{"compound": "magnesium tin sulfide Mg4SnS5", "space_group": "Immm", "method": "HSE", "computed band gap [eV]": 1.34}
{"compound": "strontium calcium selenide Sr2CaSe3", "space_group": "P-3m1", "method": "SOGGA", "bulk modulus [GPa]": 48}
{"compound": "calcium gold arsenide CaAuAs", "space_group": "I41md", "method": "r²SCAN", "remark": "doubtful: it includes the strain energy of another functional's geometry", "energy relative to the P63mc structure [meV/atom]": 80.19}
{"compound": "Ga6PNSb4", "space_group": "C222", "method": "GGA-PBEsol", "density of states within about 0.4 eV of the Fermi level [states/eV per atom]": 0.207, "shear modulus (Hill average) [GPa]": 28.60, "Young's modulus (Hill average) [GPa]": 74.80, "highest zone-centre vibration of the computed cell [cm⁻¹]": 434.0, "energy of mixing from Ga3NSb2 and Ga3PSb2 in the I-4m2 structure [meV/atom]": -18.29, "Poisson's ratio (Hill average)": 0.308}